Computed values

- SrPtGa3 in I4mm, Au substituting for Pt, 1 in 5: PBEsol average DOS within approximately ±0.4 eV of the Fermi level 0.415 states/eV per atom
- hexagonal GaTe in P6_3/mmc, Ga-site Cl, substituted fraction x = 1/16: rVV10 average DOS within approximately ±0.4 eV of the Fermi level 0.202 states/eV per atom
- trigonal Nb3TiZr2N6 in P3m1, N-site C (site 3 of 6), substituted fraction x = 1/24: HSE06 average DOS within approximately ±0.4 eV of the Fermi level 0.274 states/eV per atom
- BaBi4O6Br2 in I4/mmm, Cl substituting for O (next to 2 Bi), 1 in 12: HSE12s (remark: doubtful) average DOS within approximately ±0.4 eV of the Fermi level 0.075 states/eV per atom
- D019 GaMn3, Ga-site vanadium, substituted fraction x = 1/6: rMS-RPBEl (remark: not the ground state; doubtful) average DOS within approximately ±0.4 eV of the Fermi level 0.781 states/eV per atom, spin polarization P close to the Fermi level -48.55 %, net magnetic moment of the simulation cell (spin only) 60.85 μB, highest spin magnetic moment among all atomic sites 3.551 μB
- La2CoAuC in P4/mmm: HSE06 average DOS within approximately ±0.4 eV of the Fermi level 0.449 states/eV per atom, isotropic shear modulus μ (Hill approximation) 41.30 GPa, Hill-averaged Young's modulus 109.0 GPa, C11 178.5 GPa, C12 54.55 GPa, C13 41.88 GPa
- orthorhombic ordered ScTe0.25Se0.75 in Pmmm, neutral Se on the Te site, 32-site supercell: PBEsol average DOS within approximately ±0.4 eV of the Fermi level 0.629 states/eV per atom
- monoclinic Al2Ni5Ge in C2/m, Ge-site Ga, substituted fraction x = 1/4: r2SCAN+rVV10 average DOS within approximately ±0.4 eV of the Fermi level 0.579 states/eV per atom
- orthorhombic Cu4Au in Immm, neutral Cu monovacancy (next to 1 Au and 11 Cu), 35-site supercell: HSE06 average DOS within approximately ±0.4 eV of the Fermi level 0.230 states/eV per atom
- monoclinic Mo5Si3 in C2/c: r2SCAN+D3(BJ) average DOS within approximately ±0.4 eV of the Fermi level 0.596 states/eV per atom
- tetragonal Sn4Pd3IrCa2 in P-4m2, Ca-site Sc, substituted fraction x = 1/8: HSE06 average DOS within approximately ±0.4 eV of the Fermi level 0.373 states/eV per atom
- WHfS4 in C2/m: HSE06 average DOS within approximately ±0.4 eV of the Fermi level 0.390 states/eV per atom
- tetragonal Hf2Si in I4/mcm, Si-site Mg, substituted fraction x = 1/8: mBEEF average DOS within approximately ±0.4 eV of the Fermi level 0.548 states/eV per atom
- orthorhombic Ni2Si in Pmmn, neutral Ni monovacancy (12-fold site), 36-site supercell: LDA average DOS within approximately ±0.4 eV of the Fermi level 0.453 states/eV per atom
- Cu2SnTe3 in Cm, Se substituting for Te (next to 3 Cu and 1 Sn), 1 in 15: HSE06 average DOS within approximately ±0.4 eV of the Fermi level 0.043 states/eV per atom
- H2I3 in Fdd2, Te substituting for I (site 1 of 2), 1 in 18: rVV10 (remark: doubtful) average DOS within approximately ±0.4 eV of the Fermi level 0.237 states/eV per atom